We ran r2SCAN on CdZn3Se4 (P-4m2) (+0.75% biaxial strain in the (110) plane) and found that its volume is 24.3 Å³/atom. When cubic Ga₃AlSb₄ (P4̄3m) is calculated with r2SCAN, the mean lattice thermal conductivity at 300 K is 40.59 W/(m K) and the mean lattice thermal conductivity at 300 K with a single isotope of each element is 41.51 W/(m K).